DFT results

We ran rev-vdW-DF2 on Si2GeSb3Te9 [No. 8] and found that its theoretical density is 6.168 g/cm3, its mean nearest-neighbor separation is 2.897 angstrom, its unit cell dimension a is 7.110 angstrom, its lattice constant b is 12.28 angstrom, its lattice constant c is 10.40 angstrom and its ∠(a, c) of the conventional cell is 103.2 deg.
When chalcopyrite ZnGeSb2 is calculated with r2SCAN, the theoretical density is 5.565 g/cm3, the mean nearest-neighbor separation is 2.637 angstrom, the unit cell dimension a is 6.119 angstrom, the lattice constant c is 12.16 angstrom and the average distance d_avg from Sb to the 4 nearest atoms is 2.644 angstrom.
We ran r2SCAN on La2Cu8AlIn [Immm] and found that its theoretical density is 7.630 g/cm3, its mean nearest-neighbor separation is 2.614 angstrom, its unit cell dimension a is 5.220 angstrom, its lattice constant b is 8.460 angstrom, its lattice constant c is 9.146 angstrom and its average distance d_avg from In to the 8 nearest atoms is 2.699 angstrom.
We ran r2SCAN on Mg4TiIn [No. 38] and found that its theoretical density is 3.327 g/cm3, its mean nearest-neighbor separation is 3.071 angstrom, its unit cell dimension a is 5.058 angstrom, its lattice constant b is 3.105 angstrom, its lattice constant c is 16.52 angstrom and its average distance d_avg from Ti to the 12 nearest atoms is 3.097 angstrom.